Simulation summary

| Crystal | System | Theory | Remark | Result |
|---|---|---|---|---|
| polar Pca2₁ phase of HfO2 with 6.25 cat.% La and 6.25 cat.% Ta | Hf28La2Ta2O64 SQS supercell, one configuration, matched to the polar phase's (001) plane at -2% biaxial strain, own lowest-energy orientation | r2SCAN+rVV10 | - | average QTAIM atomic charge of La 2.14 e; average QTAIM atomic charge of Hf 2.73 e; average QTAIM atomic charge of Ta 3.03 e; average QTAIM atomic charge of O -1.35 e |
| tetragonal (P42/nmc) phase of ZrO2 doped with La on 12.5% of cation sites, with 3.12% of the O sites vacant for charge compensation | Zr28La4O62 SQS supercell, one configuration, matched to the polar phase's (001) plane at +2% biaxial strain, own lowest-energy orientation | r2SCAN+rVV10 | the tetragonal cell is distorted, and is tetragonal only on average | average QTAIM atomic charge of La 2.15 e |